non-polar orthorhombic (Pbcn) HfO2 with Ce on 6.25% of the cation sites, clamped to the polar phase's (111) plane at +1% biaxial strain, in its own lowest orientation, one quasi-random Hf30Ce2O64 cell; r²SCAN+rVV10 (remark: not checked against measurements); calculated E_gap (counting any defect levels): 2.42 eV
undoped tetragonal HfO2 (P42/nmc) with charge-uncompensated vacancies on 3.12% of O sites, epitaxially constrained to the polar phase's -2% biaxially strained (111) plane, in its own most stable orientation, Hf32O62 cell; r²SCAN (remark: not checked against measurements; the tetragonal cell is distorted, and is tetragonal only on average); calculated E_gap (counting any defect levels): 1.51 eV
a bilayer of α-In2Se3-type Ga2S3 (fourfold side down) in AbBcA CaAbC stacking, sites lettered from the bottom, anions in capitals; HSE06 on r²SCAN+rVV10 geometries (remark: not checked against measurements); calculated E_gap: 1.09 eV
wurtzite GaN with 33.3% Ca and 16.7% Ta on the cation sublattice, zero stress, single Ga24Ca16Ta8N48 SQS, lowest-energy unconstrained switching path found, 48 f.u. reversed; HSE06 on r²SCAN+rVV10 geometries; calculated E_gap (at the transition state): 2.24 eV